First-principles data

* Co3Pd2Fe3 (P3m1): LDA (remark: doubtful) V/N 11.2 Å^3/atom
* Pd2CoNiSb8 (P-1), +1.5% biaxial strain in the (001) plane: HSE06 DOS within ~0.4 eV of EF 0.344 states/eV per atom, ΔE vs. the undeformed cell 5.852 meV per atom, avg. in-plane stress (+ = tension) 2.555 GPa
* PbTi3O7 (P21/m), +1.5% uniaxial strain along [010]: r2SCAN cell parameter a 6.577 Å, lattice parameter b 3.871 Å, unit-cell parameter c 10.70 Å, mass density 5.694 g/cc, ⟨dNN⟩ 1.918 Å, minimum first-shell coordination distance d_min of Ti 1.771 Å [measured: unstrained PbTi3O7 (monoclinic, P21/m): density 5790 kg/m³]
* TaW3S5Se3 (Cm), +2% biaxial strain in the (100) plane: rev-vdW-DF2 V/N 19.9 Å^3/atom
* C10H8N2O2 (P21/c): DD-r²SCANH calculated lowest direct band-gap energy E_dir 5.489 eV
* CrNbN2 (Cm): OFR2 (remark: doubtful: it includes the strain energy of another functional's geometry) heat of formation -1.08 eV/atom
* NbWMo (C2/m), at 4 GPa: r2SCAN (remark: doubtful: the average over energy may be far from the value at the Fermi level itself, and can even change the other way) DOS within ~0.2 eV of EF 0.461 states/eV per atom
* Sn2TiS4Se2 (C2/m): SG4 (remark: doubtful: it includes the strain energy of another functional's geometry) heat of formation -0.62 eV/atom
* Na2AlFeO4 (P2/m): r2SCAN mass density 4.025 g/cc, ⟨dNN⟩ 2.055 Å, cell parameter a 5.109 Å, lattice parameter b 2.945 Å, unit-cell parameter c 5.552 Å, angle between the a and c axes of the conventional cell 107.7 degrees
* Cu2BiAlSe4 (I-42m): SevenNet-0 (machine-learned potential) Hill shear modulus 11.69 GPa, aggregate Young's modulus Y (VRH) 32.47 GPa, second-order elastic constant C11 69.12 GPa, second-order elastic constant C12 49.48 GPa, second-order elastic constant C13 42.34 GPa, second-order elastic constant C33 48.70 GPa
* Sc2InGaO6 (R3), +0.75% uniaxial strain along [11-20]: r2SCAN V/N 11.6 Å^3/atom
* SnAu2H8 (P-1): rev-vdW-DF2 V/N 11.4 Å^3/atom
* Fe5Co2Ge (I4/mmm): PBEsol mass density 8.619 g/cc, ⟨dNN⟩ 2.452 Å, cell parameter a 5.782 Å, unit-cell parameter c 5.415 Å, average distance from the Co site to its 8 nearest neighbors 2.452 Å
* Sc6Cu2Ga3Sn (I4mm): MACE-MPA-0 (machine-learned potential) (remark: without LO-TO splitting) maximum zone-center phonon frequency (no LO-TO splitting) 221 cm^-1
* Ag2CdGeS3Se (Cm): MACE-MPA-0 (machine-learned potential) bulk modulus B 49 GPa
* NbMoAl6 (P4/mmm), -1.5% uniaxial strain along [001]: r2SCAN cell parameter a 3.822 Å, unit-cell parameter c 8.317 Å, mass density 4.794 g/cc, ⟨dNN⟩ 2.703 Å, minimum first-shell coordination distance d_min of Mo 2.703 Å, longest Mo bond length in the first coordination shell 2.801 Å
* Ca2MnSe3 (Cmcm), spins alternating (001) planes: r2SCAN V/N 25.7 Å^3/atom
* SrCa2WN4 (Pmn21): vdW-DF-cx calculated VBM–CBM gap 2.72 eV
* C8H6Se2 (P21/c), at 3 GPa: PBEsol+D3(BJ) V/N 9.8 Å^3/atom
* NaCdCl3 (R-3): PBEsol heat of formation -1.41 eV/atom
* BaSrZr2O6 (R3m), at 10 GPa: HISS+SOC (remark: doubtful: the cell's symmetry or starting geometry may have kept it from a lower structure) calculated lowest direct band-gap energy E_dir 5.760 eV
* Pt6InSb (P4/mmm), on the lattice of Ni6InSb: PBEsol DOS within ~0.2 eV of EF 0.269 states/eV per atom
* beta-PbO, +2% uniaxial strain along [010], other dimensions held: rev-vdW-DF2 50th-percentile optical transition energy 4.675 eV, ΔE vs. the undeformed cell 0.543 meV per atom, longitudinal stress in uniaxial tension (+) or compression (−) 0.757 GPa
* Mg2LiCd3Cu2 (C222): HSE06 calculated VBM–CBM gap 0.00 eV